Computed values

W(110) (clean surface), reaction [C4H12NSi]* + Hf(NMe2)4 → NMe2* + [C4H12NSi]Hf(NMe2)3* (Hf(NMe2)4 = tetrakis(dimethylamido)hafnium) at a full inhibitor layer of bis(dimethylamino)dimethylsilane (bound by SiMe2(NMe2)2 → SiC4H12N* + C2H6N*; 1.3 per nm²), 1.48 nm² slab cell, gas phase at 10 Pa
functional: transition-state theory on optB88-vdW//r²SCAN+rVV10
remark: not checked against measurements; from a constrained structure, not a true saddle; with estimated vibrations
log10 of the forward rate constant from the adsorbed state (s⁻¹) at 250 °C: -21.1

decomposition of surface-bound SiCl2 to surface-bound SiCl and Cl on Ru(0001) with 15.7 coadsorbed Si atoms per nm², cell cross-section 1.02 nm^2
functional: harmonic transition-state theory on RPBE//rev-vdW-DF2
remark: the layer is metastable
base-10 logarithm of the forward reaction rate constant in s⁻¹ at 200 °C: 8.5
base-10 logarithm of the forward reaction rate constant in s⁻¹ at 300 °C: 9.1
base-10 logarithm of the forward reaction rate constant in s⁻¹ at 400 °C: 9.6
log10 of the reverse rate constant in s⁻¹ at 300 °C, per site at unit coverages: 8.8
log10 of the reaction probability per incident gas molecule at 300 °C: 0.0

gas-phase fragmentation pathway [RhCl]⁺ → [Cl]⁺ + Rh
functional: ωB97M-V//ωB97X-D3(BJ)
remark: not checked against measurements; a ground state's spin is unsure; an atom's spin-orbit lowering may be too small
ΔE_diss(0 K): 7.70 eV

amorphous oxide with a metal composition of In:Ga:Zn = 5:1:6, 12 non-hydroxyl O atoms (those within 4 Å of the defect) at interstitial H (charge +1; as a hydroxyl; nearest metals Zn at 2.6 Å, Ga at 2.7 Å, Zn at 2.8 Å, Zn at 2.8 Å and In at 2.9 Å)
functional: r2SCAN
remark: not checked against measurements; a learned potential made the glass; without the cell's charged background, about 0.2 eV higher per unit of positive charge
mean initial-state chemical shift in O 1s binding energy with respect to the same sites in the defect-free host: 0.13 eV

the gas-phase dissociative electron attachment e⁻ + CF3 → CF2⁻ + F
functional: ωB97M-V//ωB97X-D3(BJ)
remark: not checked against measurements
E_th (thermochemical, 0 K): 3.38 eV

Si3Ge in the P-4m2 structure with 12.5% C occupancy of the Ge sublattice (1.5×10²¹ cm⁻³), ordered alloy supercell, periodic charge-neutral doping, pristine r2SCAN lattice constants, SOC not included
functional: r2SCAN
remark: not checked against measurements
doping-induced valence band edge shift (aligned at the host cores): -0.029 eV
VBM spectral weight: 91 %
C contribution to the valence band maximum: 2.5 %
doping-induced conduction band edge shift (aligned at the host cores): -0.023 eV
spectral weight P_Km(k) of the conduction band edge state: 90 %
proportion of the CBM wavefunction residing on C: 5.1 %

hydrogenated amorphous carbon (a-C:H) with 36% H (modelled as C96H54), one CH4 molecule, at one cell's lowest site, centred 2.32 Å from the nearest atom of the undisturbed glass, closest contact H to H 1.84 Å
functional: r²SCAN+rVV10
remark: not checked against measurements; the glass is a bond-switching model
solution energy (relative to the free gas, negative if bound): 0.37 eV
zero-point vibrational energy (ZPVE) correction to the solution energy: 0.12 eV

β-SiC, interstitial hydrogen atom (H_i), defect charge -1, carrier-phonon scattering not included
functional: r²SCAN + T-matrix and Boltzmann transport
remark: this method missed its lab check on dopants that give free carriers; the defect's scattering is probably a little low; may not be converged in the phonon mesh
κ_lat(300 K) at a defect concentration of 1×10¹⁷ cm⁻³: 504 W/(m K)
lattice thermal conductivity κ_L (300 K, 1e18 defects/cm³): 499 W/(m K)
300 K lattice thermal conductivity at a defect density of 1E19 cm-3: 457 W/(m K)
κ_L at room temperature with 1 × 10²⁰ defects/cm³: 330 W/(m K)
lattice thermal conductivity at room temperature for a defect concentration of 1 × 10²¹ cm⁻³: 181 W/(m K)

rutile GeO2, vacancy on Ge's site, charge state -4, free-carrier scattering neglected, defect concentration 1 × 10²⁰ cm⁻³
functional: r²SCAN + T-matrix and Boltzmann transport
remark: this method missed its lab check on dopants that give free carriers; the defect's scattering is probably a little low; the change in the bonds probably reaches beyond the atoms calculated; a lower structure may have been missed; this charge state may not be the stable one
κ_lat perpendicular to c at room temperature: 29.8 W/(m K)
c-axis lattice thermal conductivity κ_L at room temperature: 44.6 W/(m K)

second intermediate that forms as HF cleaves the Si–N bond of an aqueous Si(NH2)(OH)2-NHSiH3 cluster representing silicon nitride, 3 further explicit waters, etchant at 1 mol/L, associative path; at this point: adduct
functional: ωB97M-V/SMD//B3LYP-D4
WBI of the Si–N bond to the leaving group: 0.47
net atomic charge of the silicon centre from intrinsic atomic orbitals: 1.88 e
IAO atomic charge on the departing N atom: -0.96 e
Si–F Wiberg index for the newly created bond: 0.56

substitutional Mo on the Ta site in amorphous TaN, averaged over sites
functional: r2SCAN
remark: not checked against measurements; a learned potential made the glass; some hops don't start from their lowest state; some hops differ from the host atom's; sites were chosen for an easy hop of the host's atom
defect-pair binding energy with a neighbouring V_Ta (positive: attractive, negative: repulsive): -0.32 eV

beta-Ga2O3 (space group C2/m), P on Ga's site, tetrahedral Ga site, charge +2, no free-carrier scattering, 1e20 defects/cm³, axes b < c < a
functional: r²SCAN + T-matrix and Boltzmann transport
remark: this method missed its lab check on dopants that give free carriers; the defect's scattering is probably a little low
lattice thermal conductivity along the a axis at room temperature: 12.3 W/(m K)
phonon thermal conductivity in the b direction at room temperature: 18.7 W/(m K)
lattice thermal conductivity κ_L along c* at room temperature: 15.9 W/(m K)

a shorted capacitor of polar (Pca21) Hf0.5Zr0.5O2 (001) between Si-ended MoSi2(001) electrodes, 8 cation planes thick, ordered alloy, tetragonal MoSi2 strained to fit the film, abrupt single-domain model, polarization counted from cubic fluorite, at the interface that the polarization points away from
functional: r²SCAN+rVV10
remark: not checked against measurements
O(film)–Si(electrode) contacts per unit interface area: 7.6 per nm²
smallest interatomic separation between film-side O and electrode-side Si: 1.66 Å
average contact length d_avg from oxygen in the film to silicon in the electrode: 1.69 Å
O(film)–Mo(electrode) contacts per unit interface area: 1.9 per nm²
smallest interatomic separation between film-side O and electrode-side Mo: 2.37 Å
average contact length d_avg from oxygen in the film to molybdenum in the electrode: 2.37 Å

a 3-atom Rh cluster on Rh(111), lowest form found, unreacted with the surface
functional: PBEsol
remark: the same calculation in r2SCAN+rVV10 missed its lab check
cluster binding energy per atom vs. separated adatoms on the surface (positive = bound): 0.56 eV
E_(N−1) + E_1 − E_N (adsorbed clusters and isolated adatom): 0.99 eV
formation energy per metal atom (reference: bulk metal): 1.16 eV
E_b = (E_slab + n E_atom − E_cluster/slab)/n: 5.51 eV

first transition state (TS1) for OH⁻ attack on Ge(OH)2F-OGe(OH)3 (a cluster representing GeO2) leading to Ge–O bond rupture in water, 3 further explicit waters, etchant at 1 mol/L, associative path; at this point: Ge-O forms and H transfer
functional: ωB97M-V/SMD//B3LYP-D4
WBI of the Ge–O bond to the leaving group: 0.79
net atomic charge of the germanium centre from intrinsic atomic orbitals: 1.78 e
IAO atomic charge on the departing O atom: -0.95 e
Wiberg bond index (WBI) for the incipient Ge–O bond: 0.19

amorphous TiO2 with 4.1×10¹⁴ OH/cm², MoO2Br2 adsorbed, simulation cell cross-section 1.46 nm²
functional: transition-state theory on ωB97M-V//r²SCAN+rVV10
remark: not checked against measurements; one patch of a glass that a learned potential made
k_B T² d ln k_des/dT for molecular desorption at 250 °C: 1.26 eV
log10 k_des (k_des in s⁻¹) for desorption of the intact molecule at 150 °C: 3.4
log10 k_des (k_des in s⁻¹) for desorption of the intact molecule at 250 °C: 6.4
log10 k_des (k_des in s⁻¹) for desorption of the intact molecule at 350 °C: 8.3
log10 k_des (k_des in s⁻¹) for desorption of the intact molecule at 450 °C: 9.7